Simulation summary

Formula  System  Theory  Remark  Shortest bond from adsorbate Al to surface Rh [Å]  Shortest bond from adsorbate H to surface Rh [Å]  Al-N bond length within the adsorbate [Å]  C-N bond length within the adsorbate [Å]  Longest Al-H bond length within the adsorbate [Å]
AlH3(N(CH3)3) adsorbed on Rh(111) precovered with 1.9 acac per nm²  1.57 nm² cell, acac: acetylacetonate  rev-vdW-DF2  it may split as it lands  2.36  1.62  1.99  1.49  1.99